ordered Cd<sub>0.5</sub>Zn<sub>0.5</sub>Te [P-4m2], Te self-interstitial | r2SCAN+rVV10 with HSE06 band edges | emission FWHM at room temperature for electron capture in charge state +1: 0.22 eV